DFT results

Compound & Case & Theory & Adsorbate Al–N bond length [Å] & Adsorbate C–N bond length [Å] \\
\hline
Al(N(CH$_{3}$)$_{2}$)2(acac) on Al/Ni-terminated NiAl(110) & acac: acetylacetonate & rev-vdW-DF2 & 1.98 & 1.48 \\